Q: What does PET-OMat-S (machine-learned potential) give for a Ni-on-Ir substitution in La2Ir3Ga (R-3m, No. 166) (1 in 12)?
A: The substitution energy is 0.57 eV.

Task: estimate the DD-PBE0 result for a Fe-on-Ga substitution in wurtzite GaP (1 in 18).
Answer: calculated HOMO-LUMO gap 0.739 eV, net spin magnetisation per cell 1 μB and maximum spin magnetic moment on a single atom 1.592 μB

Task: estimate the GGA-PBEsol result for a Ge-on-Al substitution in L21 NbCo2Al (1 in 8) (remark: doubtful: the average over energy may be far from the value at the Fermi level itself, and can even change the other way).
Answer: spin polarisation near the Fermi level -6.44 %

Task: estimate the r2SCAN+SOC result for the (311) surface of Rh3Ga (Pm-3m) (11.4 Å film).
Answer: calculated bandgap 0.00 eV

Q: What does r2SCAN+D3(BJ) give for the (11-20) Ti6NO2 surface (P-31m, No. 162) (10.2 Å film)?
A: The mean density of states in a window of roughly ±0.2 eV centred on EF is 0.984 states/eV per atom.

Q: What does GGA-PBEsol give for neutral antisite Se on the S sublattice in a sheet of Pb3CdSSe3 (32-atom cell) (remark: doubtful)?
A: The ionization energy is 4.51 eV.

Task: estimate the GGA-PBEsol result for the (001) Sc2Zr2N3 surface (C2/m, No. 12) (5.4 Å film).
Answer: surface energy 2.19 J m⁻²

Q: What does GGA-PBEsol give for Mg4ScZn5 (P4/mmm)?
A: The formation energy per atom is -0.14 eV atom⁻¹.

Q: What does r²SCAN give for Si substituting for Al in TiRhCuAl (F-43m) (1 in 8)?
A: The substitution energy is 0.29 eV.

Task: estimate the r²SCAN result for a Zr-on-Nb substitution in NbMoRuC (P-6m2, No. 187) (1 in 8).
Answer: unit-cell parameter a 3.033 angstrom, length of lattice vector c 13.46 angstrom, average nearest-neighbor distance at the 3-coordinate dopant site 2.269 angstrom and atomic volume change ΔΩ/Ω0 0.720 %

Q: What does DFT-LDA give for a freestanding sheet of TaMoReSe6 (Cm, No. 8) (3 layers) (remark: doubtful)?
A: The electron affinity is 4.37 eV.

Q: What does rVV10 give for a sheet of Hf2Zr2SnS10 (C2/m) (1 layer)?
A: The formation energy per atom is -1.35 eV atom⁻¹.

Task: estimate the PBE0-1/3 result for a Mg-on-In substitution (next to 1 As and 3 Sb) in InAlAsSb (P3m1, No. 156) (1 in 8) (remark: doubtful).
Answer: net spin magnetisation per cell 0.000 μB and maximum spin magnetic moment on a single atom 0.000 μB

Q: What does optPBE-vdW give for CsInBr2 (C2/c)?
A: The formation energy per atom is -1.51 eV atom⁻¹.

Task: estimate the GGA-PBEsol result for RhCo2Ni (P4mm, No. 99).
Answer: stiffness matrix element C12 117.0 GPa, stiffness matrix element C13 186.9 GPa, stiffness matrix element C33 328.2 GPa, stiffness matrix element C44 163.8 GPa, maximum spin magnetic moment on a single atom 1.778 μB and VRH Poisson's ratio 0.283

Task: estimate the HSE result for the (010) Ag2MnCr2S6 surface (C2/m, No. 12) (10.2 Å film).
Answer: maximum spin magnetic moment on a single atom 3.565 μB